Computed values

## L10 RhV, (101) surface, t_film = 10.8 Å
DFT (r2SCAN) results
mean distance to the nearest neighbour: 2.514 Å
distance between the film's outermost nuclei: 8.858 Å
shortest distance between two atoms: 2.490 Å

## ScCu4P2, (11-20) film, about 8 Å thick (on the ordered crystal's own axes), with Au for the outermost Cu
DFT (PBEsol) results
mean distance to the nearest neighbour: 2.358 Å
height between the outermost atoms: 7.184 Å
distance from a replaced site to the nearest atom of the rest of the film: 2.322 Å

## Sb3AsS6 (Pmc21), sheet, 1 layer
rVV10 results
mean distance to the nearest neighbour: 2.505 Å
height between the outermost atoms: 5.632 Å
lattice constant a: 3.833 Å
lattice constant b: 9.857 Å

## ordered Ta0.5Nb1.5CN (P-6m2), (11-20) surface, t_film = 6.0 Å
DFT (r2SCAN) results
mean distance to the nearest neighbour: 2.070 Å
distance between the film's outermost nuclei: 4.507 Å
shortest distance between two atoms: 1.984 Å

## Y4Al2O (yttrium aluminum oxide) (I4/mmm), (100) surface, t_film = 6.8 Å
DFT (r2SCAN) results
mean distance to the nearest neighbour: 2.647 Å
distance between the film's outermost nuclei: 4.955 Å
shortest distance between two atoms: 2.280 Å

## AuAsTe (C2/m), (100) surface, t_film = 5.9 Å
DFT (r2SCAN) results
mean distance to the nearest neighbour: 2.614 Å
distance between the film's outermost nuclei: 3.842 Å
shortest distance between two atoms: 2.562 Å

## In4AsSb3 (C2/m), (010) surface, 6.2 Å film
DFT (r2SCAN) results
mean distance to the nearest neighbour: 2.890 Å
distance between the film's outermost nuclei: 4.609 Å
shortest distance between two atoms: 2.769 Å

## SbP (R3m), 2D slab, 5-layer-thick film
r2SCAN+D3(BJ) results
mean distance to the nearest neighbour: 2.605 Å
height between the outermost atoms: 15.47 Å
mean spacing of the layers: 3.532 Å

## AlSiO3 (P-31m), (10-10) surface, t_film = 12.3 Å
hybrid DFT (HSE06) results
mean distance to the nearest neighbour: 1.696 Å
distance between the film's outermost nuclei: 10.90 Å
shortest distance between two atoms: 1.643 Å

## ordered Mg0.5Zn0.5O (P-4m2), (100) surface, t_film = 4.9 Å
hybrid DFT (HSE06) results
mean distance to the nearest neighbour: 1.896 Å
distance between the film's outermost nuclei: 3.252 Å
shortest distance between two atoms: 1.862 Å

## IrRhCoNi (R3m), (11-20) surface, 7.9 Å film
DFT (PBEsol) results
mean distance to the nearest neighbour: 2.434 Å
distance between the film's outermost nuclei: 6.455 Å
shortest distance between two atoms: 2.321 Å

## Mg2Ru2Sn, (100) film, about 10 Å thick (on the ordered crystal's own axes), with Cd for the outermost Mg
DFT (PBEsol) results
mean distance to the nearest neighbour: 2.570 Å
height between the outermost atoms: 8.590 Å
distance from a replaced site to the nearest atom of the rest of the film: 2.726 Å

## PbSe (lead selenide) (P6_3/mmc), (10-10) surface, t_film = 7.3 Å
DFT (r2SCAN) results
mean distance to the nearest neighbour: 2.885 Å
distance between the film's outermost nuclei: 5.968 Å
shortest distance between two atoms: 2.853 Å

## MgYAl4, (100) film, about 9 Å thick ({11-20} on the underlying hexagonal axes), with Cd for the outermost Mg
DFT (PBEsol) results
mean distance to the nearest neighbour: 2.791 Å
height between the outermost atoms: 7.095 Å
distance from a replaced site to the nearest atom of the rest of the film: 3.102 Å

## PuCl3 (plutonium chloride) (P6_3/m), (0001) surface, t_film = 6.2 Å
DFT (PBEsol) results
mean distance to the nearest neighbour: 2.698 Å
distance between the film's outermost nuclei: 4.509 Å
shortest distance between two atoms: 2.654 Å

## Au2Zn3 intermetallic (Fdd2), (100) surface, t_film = 4.6 Å
DFT (r2SCAN) results
mean distance to the nearest neighbour: 2.610 Å
distance between the film's outermost nuclei: 2.508 Å
shortest distance between two atoms: 2.562 Å

## Ir5Rh4 intermetallic (I4/mmm), (100) surface, t_film = 12.1 Å
DFT (r2SCAN) results
mean distance to the nearest neighbour: 2.622 Å
distance between the film's outermost nuclei: 10.60 Å
shortest distance between two atoms: 2.560 Å

## Rb3LuF6 (C2/m), (010) surface, 6.6 Å film
hybrid DFT (HSE06) results
mean distance to the nearest neighbour: 2.299 Å
distance between the film's outermost nuclei: 5.087 Å
shortest distance between two atoms: 2.096 Å

## AgCuAu2Sn2 (Immm), (100) surface, 7.9 Å film
DFT (r2SCAN) results
mean distance to the nearest neighbour: 2.689 Å
distance between the film's outermost nuclei: 6.020 Å
shortest distance between two atoms: 2.627 Å

## CrRu2 intermetallic (Pnma), (100) surface, t_film = 10.3 Å
DFT (r2SCAN) results
mean distance to the nearest neighbour: 2.444 Å
distance between the film's outermost nuclei: 9.621 Å
shortest distance between two atoms: 2.341 Å

## Mg2PdAl intermetallic (P6_3/mmc), (0001) surface, t_film = 8.6 Å
DFT (r2SCAN) results
mean distance to the nearest neighbour: 2.676 Å
distance between the film's outermost nuclei: 7.011 Å
shortest distance between two atoms: 2.533 Å

## Y5Au4Al intermetallic (P4/mmm), (101) surface, t_film = 13.9 Å
DFT (r2SCAN) results
mean distance to the nearest neighbour: 2.998 Å
distance between the film's outermost nuclei: 13.06 Å
shortest distance between two atoms: 2.881 Å

## V8Cr intermetallic (I4/mmm), (100) surface, t_film = 13.3 Å
DFT (r2SCAN) results
mean distance to the nearest neighbour: 2.495 Å
distance between the film's outermost nuclei: 11.55 Å
shortest distance between two atoms: 2.406 Å

## SrIn2P2 (R-3m), (11-20) surface, 4.1 Å film
DFT (r2SCAN) results
mean distance to the nearest neighbour: 2.595 Å
distance between the film's outermost nuclei: 2.043 Å
shortest distance between two atoms: 2.497 Å